{"compound": "LaIn(AsO4)2", "space_group": "I-4", "method": "HSE06", "calculated band gap [eV]": 3.76}
{"compound": "CdCl2·H2O", "space_group": "Cmcm, #63", "method": "r2SCAN+rVV10", "energy of formation [eV/atom]": -1.21, "measured": "CdCl2(H2O) (Pnma): formation enthalpy -164.13 kcal/mol (298 K)"}
{"compound": "Y2ZnS4", "space_group": "Pnma, #62", "method": "r2SCAN shifted to the HSE06 gap", "refractive index at 589 nm (along a)": 2.41, "refractive index at 589 nm (along b)": 2.43, "refractive index at 589 nm (along c)": 2.41}
{"compound": "Na2Cd3O4", "space_group": "C2/m, #12", "method": "r2SCAN", "field gradient Vzz (Na) [×10²¹ V/m²]": -1.80, "field gradient's asymmetry (Na)": 0.03, "quadrupole coupling size (Na) [MHz]": 4.54, "highest NQR line (Na) [MHz]": 2.27}
{"compound": "ScNi4In", "space_group": "F-43m, #216", "method": "r2SCAN", "electrons per atom (filled shells, In 5p)": 2.5, "band centre from the Fermi level (filled shells, In 5p) [eV]": -3.87}
{"compound": "MgIn2Ga", "space_group": "P4/mmm, #123", "method": "r2SCAN", "interband ε2 (3 eV)": 5.9, "interband ε2 (5 eV)": 1.2}
{"compound": "AgPbICl2", "space_group": "P21/m, #11", "method": "r2SCAN shifted to the HSE06 gap with spin–orbit coupling", "refractive index at 589 nm (nearly perpendicular to the ab plane)": 2.31, "refractive index at 589 nm (at 7° from a)": 2.42, "refractive index at 589 nm (along b)": 2.45}
{"compound": "CsInNpCl6", "space_group": "P312, #149", "method": "r2SCAN+U", "nearest neighbours (Np–Cl) [Å]": 2.62, "nearest neighbours (In–Cl) [Å]": 3.14, "nearest neighbours (Cs–Cl) [Å]": 3.51}
{"compound": "RbPaN2", "space_group": "R-3m", "method": "r2SCAN", "hole mass (in the ab plane) [m_e]": 0.73, "hole mass (along c) [m_e]": 2.1}
{"compound": "CsTlNiBr6", "space_group": "P312", "method": "r2SCAN+U+rVV10", "net moment [μB/atom]": 0.22}
{"compound": "CsK2ZnH5", "space_group": "I4/mcm, #140", "method": "r2SCAN", "electron density of states mass [m_e]": 1.6, "effective density of conduction states at 300 K [per cm³]": 5.3e+19, "distance to the next conduction band [eV]": 0.00, "hole mass [m_e]": 1.1, "hole density of states mass [m_e]": 1.4, "effective density of valence states at 300 K [per cm³]": 4.3e+19}
{"compound": "ordered Sn3AsTe0.5Se1.5", "space_group": "C2/m, #12", "method": "r2SCAN+rVV10", "mean Bader charge (Sn) [e]": 0.81, "mean Bader charge (As) [e]": -0.84, "mean Bader charge (Te) [e]": -0.65, "mean Bader charge (Se) [e]": -0.85}